1. Cd3Hg2S4Te (space group Imm2): r²SCAN+D4 energy of formation -0.56 eV per atom
2. RbOsF6 (space group R-3m): SevenNet-l3i5 (machine-learned potential) energy of formation -2.20 eV per atom